Crystal  Symmetry  Functional  Result
Ca2MgGa3  Cm  r2SCAN  EFG Vzz (Mg) 0.90 ×10²¹ V/m²; Mg quadrupolar asymmetry parameter ηQ 0.91; Mg NQCC (absolute value) 4.35 MHz; maximum magnesium nuclear quadrupole resonance (NQR) frequency 1.17 MHz
LiScHfS4  Imma  r2SCAN  EFG Vzz (Li) 0.017 ×10²¹ V/m²; Li quadrupolar asymmetry parameter ηQ 0.90; Li NQCC (absolute value) 0.017 MHz; maximum lithium nuclear quadrupole resonance (NQR) frequency 0.009 MHz; EFG Vzz (Sc) 0.94 ×10²¹ V/m²; Sc quadrupolar asymmetry parameter ηQ 0.44
Li2Tl2GeTe4  Fmm2  r²SCAN+rVV10  ⟨q_Bader⟩(Li) 0.87 e; ⟨q_Bader⟩(Tl) 0.47 e; ⟨q_Bader⟩(Ge) 0.44 e; ⟨q_Bader⟩(Te) -0.78 e
CsFePaN3  P2_1/m  r2SCAN  ⟨V_Bader⟩(Cs) 36.2 Å³; ⟨V_Bader⟩(Fe) 11.4 Å³; ⟨V_Bader⟩(Pa) 18.5 Å³; ⟨V_Bader⟩(N) 17.0 Å³